Simulation summary

At the r²SCAN level, D022-MgAl3 shows a D(EF) of 0.36 per eV per atom.
At the r²SCAN level, TiNb14Al (#123) shows a D(EF) of 1.29 per eV per atom.
At the r²SCAN level, molybdenum nickel boride (#127) shows an imaginary dielectric function ε2 (interband only) at 3 eV of 22 and an imaginary dielectric function ε2 (interband only) at 5 eV of 13.
According to r²SCAN, AgInSn (#46) has an imaginary dielectric function ε2 (interband only) at 3 eV of 10 and an imaginary dielectric function ε2 (interband only) at 5 eV of 2.6.
At the r²SCAN level, Ca8Pt2Au (#8) shows a Fermi-level density of states g(EF) in the presence of SOC of 0.68 per eV per atom.
According to r2SCAN+rVV10, C10H16Ag2I4N4 (#2) has a H 1s electron count per atom (filled states) of 0.6, an occupied H 1s band centre relative to the VBM of -6.94 eV, an I 5p electron count per atom (filled states) of 5.6 and an occupied I 5p band centre relative to the VBM of -1.43 eV.
According to r²SCAN, CeHg2 (#191) has a Ce spin moment magnitude (with SOC) of 1.22 μB and a net μ_spin (SOC) of 1.43 μB per formula unit.
According to r²SCAN, CuFeRhS4 (#91) has an electron effective mass of 0.80 m0.
At the r2SCAN+rVV10 level, Cs3CePa3Se8 (#166) shows an atomic volume of 35.1 Å^3/atom.
According to r²SCAN, CaRh2GaGe (I4mm) has a compression modulus of 106 GPa.
At the r²SCAN level, Sc4MgPd5 (#123) shows a D(EF) of 0.51 per eV per atom.
According to r2SCAN+rVV10, Y8AuTe4Se3 (#166) has a CIELAB lightness L* of 62, a redness (a*) of 4, a b* of 11 and a CIELAB chroma C* of 12.
According to r²SCAN, ScMg2Zn9 (R-3m) has a Sc 3d electron count per atom (filled states) of 2.3, a scandium 3d band centre (filled states only, Fermi level at zero) of -1.76 eV, a Zn 3d electron count per atom (filled states) of 10 and a zinc 3d band centre (filled states only, Fermi level at zero) of -7.97 eV.
According to r²SCAN, VCr (#221) has a N_3d(EF) of V in states/(eV·V atom) of 0.94 and a N_3d(EF) of Cr in states/(eV·Cr atom) of 0.68.
At the r²SCAN level, InNpO4 (#65) shows an atomic volume of 13.7 Å^3/atom.
According to r²SCAN, BaFeGe2 (#12) has a G-modulus of 30.6 GPa, a Young modulus of 77.9 GPa, a Poisson's coefficient ν of 0.27, a D_calc of 6.05 g cm⁻³, a bulk modulus (K) of 57.4 GPa and a universal anisotropic index of 0.30.